DFT results

K4Se3S3 (#1) by PBE (remark: doubtful: it includes the strain energy of another functional's geometry) → energy of mixing ΔE_mix (reference states: K2S3 and K2Se3, both in space group Cmc21) 24.36 meV per atom